Computed values

Compound & Symmetry & Method & MgCN2–ZnCN2 mixing energy (R-3m endmembers as reference) [meV/atom] \\
\hline
MgZnC2N4 & No. 10 & PET-OMat-S (machine-learned potential) & 0.142 \\